Simulation summary

r²SCAN+rVV10 with HSE06 band edges gives a missing hafnium atom in Tl$_2$HfSe$_3$ (No. 11) (defect formation energy minimized over growth conditions) (remark: further charges may be stable) a formation energy with Fermi level in mid gap of -0.47 eV.
r²SCAN with HSE06 band edges predicts that a holmium dopant on an yttrium site in YZnPO (No. 166) (defect formation energy minimized over growth conditions) has a formation energy with Fermi level in mid gap of 0.08 eV.